Computed values

## Al2BP2As (I-4m2), (100) surface, 3.6 Å film
HSE06@PBE results
calculated min. direct gap: 2.549 eV

## ordered Sc0.4In0.6N (R3m), (11-20) face, 5.2 Å slab
PBEsol results
calculated min. direct gap: 0.705 eV